DFT results

| Compound | Space group | System | Functional | Remark | Result |
|---|---|---|---|---|---|
| Ag₃Te(10-11) slab | No. 194 | 10.6 Å film | DFT (PBEsol) | - | E_vac − EF 4.6 eV |
| Ba₃La₄O₉ | No. 146 | oxygen-site sulfur (site 3 of 3), 1 in 18 | DFT (PBEsol) | - | substitution energy E_sub 1.8 eV |
| Sc3Zn2Ga | P-3m1 | neutral N interstitial, 36-atom cell, from the pure elements | r²SCAN+SOC | doubtful: it includes the strain energy of another functional's geometry | ΔEf -2.0 eV |
| LaY₅Bi₆(010) slab | No. 12 | 6.7 Å film | DFT (r2SCAN) | - | nearest-neighbor distance averaged over all atoms 3.134 Å; slab thickness d between the centres of the outermost atoms 4.897 Å; closest atom–atom distance 3.061 Å |